Simulation summary

Task: estimate the r²SCAN result for Cu2AgIn3 [Cmmm].
Answer: cell volume per atom 20 Å³/atom

Task: estimate the r²SCAN result for ScPt2Al4 [R-3m].
Answer: cell volume per atom 16 Å³/atom

Q: What does r²SCAN+U give for Mo8O21 [C2]?
A: The cell volume per atom is 15 Å³/atom.

Q: What does vdW-DF-cx give for ordered TlSbTe0.25S1.75 [R3m]?
A: The cell volume per atom is 27 Å³/atom.